Computed values

Task: estimate the r²SCAN result for SnF4 (stannic fluoride) [I4_1/amd].
Answer: avg. Bader vol. (Sn) 8.8 Å3 and avg. Bader vol. (F) 12.5 Å3